Computed values

An O atom (bonded to 1 In, 1 Ga and 2 Zn; 3.44 Å from the defect) at an O vacancy holding two H (charge 0; as two H on metals; the missing O was bonded to 3 In and 1 Zn; nearest metals In at 2.1 Å, Zn at 2.3 Å, In at 2.5 Å, In at 2.6 Å and Zn at 3.4 Å) in a-In–Ga–Zn–O with cation ratio In:Ga:Zn = 1:1:2 was studied in r²SCAN (remark: such values missed their lab check; a learned potential made the glass; includes a lasting rearrangement of the glass), where its oxygen-17 quadrupolar coupling C_Q equals 1.91 MHz and its quadrupole asymmetry parameter η equals 0.49. An O atom (bonded to 1 In, 1 Ga and 1 Zn; 2.28 Å from the defect) at interstitial H (charge -1; as a hydroxyl; nearest metals Zn at 2.4 Å, Zn at 2.4 Å, Ga at 2.5 Å, In at 2.9 Å and Ga at 2.9 Å) in low-density amorphous InGaZnO4 (5.53 g/cm³) was studied in r²SCAN (remark: such values missed their lab check; a learned potential made the glass; metals trap two of the electrons, and in HSE06 such forms are almost never as stable as charge +1; includes a lasting rearrangement of the glass), where its oxygen-17 quadrupolar coupling C_Q equals 4.78 MHz and its quadrupole asymmetry parameter η equals 0.56. Within r²SCAN, an O atom (bonded to 1 In and 2 Ga; 3.05 Å from the defect) at an O vacancy (charge +2; the missing O was bonded to 2 In and 1 Ga; nearest metals Ga at 2.1 Å, In at 2.4 Å, In at 2.7 Å, Ga at 3.0 Å and Ga at 3.4 Å) in a-In-Ga-O (cation ratio In:Ga = 1:2) (remark: such values missed their lab check; a learned potential made the glass) is found to have an oxygen-17 quadrupolar coupling C_Q of 6.12 MHz and a quadrupole asymmetry parameter η of 0.81. An O atom (bonded to 2 In and 2 Zn; to 2 In and 1 Zn without the defect; 3.67 Å from the defect) at an O vacancy holding one H (charge -1; as H on metal; the missing O was bonded to 1 In, 1 Ga and 1 Zn; nearest metals Ga at 2.1 Å, Zn at 2.3 Å, Zn at 3.1 Å, In at 3.4 Å and Zn at 3.5 Å) in a-In–Ga–Zn–O with cation ratio In:Ga:Zn = 1:3:6 was studied in HSE06 on r²SCAN geometries (remark: such values missed their lab check; a learned potential made the glass; it may ionize in a larger cell; metals trap two of the electrons, and in HSE06 such forms are almost never as stable as charge +1; the sign means little, as η is near 1), where its oxygen-17 quadrupolar coupling C_Q equals -2.42 MHz. An O atom (bonded to 2 In, 1 Ga and 1 Zn; 3.22 Å from the defect) at interstitial H (charge -1; as a hydroxyl; nearest metals Ga at 2.4 Å, In at 2.4 Å, Zn at 2.5 Å, Zn at 2.7 Å and In at 3.1 Å) in a-In–Ga–Zn–O with cation ratio In:Ga:Zn = 2:2:1 was studied in LAK on r²SCAN geometries (remark: such values missed their lab check; a learned potential made the glass; metals trap two of the electrons, and in HSE06 such forms are almost never as stable as charge +1; includes a lasting rearrangement of the glass), where its oxygen-17 quadrupolar coupling C_Q equals 2.52 MHz. An O atom (bonded to 3 In and 1 Ga at 1.84 to 2.53 Å) in a-In–Ga–Zn–O with cation ratio In:Ga:Zn = 2:1:1 (defect-free, quenched sample 6) was studied in LAK on r²SCAN geometries (remark: such values missed their lab check; a learned potential made the glass), where its oxygen-17 quadrupolar coupling C_Q equals 3.33 MHz. Within HSE06 on r²SCAN geometries, an O atom (bonded to 3 Ga; 3.53 Å from the defect) at interstitial H (charge +1; as a hydroxyl; nearest metals Ga at 2.4 Å, Ga at 2.6 Å, In at 2.6 Å, Ga at 2.8 Å and Ga at 2.9 Å) in a-In–Ga–Zn–O with cation ratio In:Ga:Zn = 1:4:1 (remark: such values missed their lab check; a learned potential made the glass; includes a lasting rearrangement of the glass) is found to have an oxygen-17 quadrupolar coupling C_Q of 6.72 MHz. An O atom (bonded to 1 In and 2 Zn; 2.69 Å from the defect) at interstitial H (charge -1; as a hydroxyl; nearest metals Zn at 2.6 Å, In at 2.7 Å, In at 2.7 Å, Zn at 2.9 Å and In at 2.9 Å) in a-In–Ga–Zn–O with cation ratio In:Ga:Zn = 2:1:2 was studied in LAK on r²SCAN geometries (remark: such values missed their lab check; a learned potential made the glass; it may ionize in a larger cell; metals trap two of the electrons, and in HSE06 such forms are almost never as stable as charge +1), where its oxygen-17 quadrupolar coupling C_Q equals 3.35 MHz.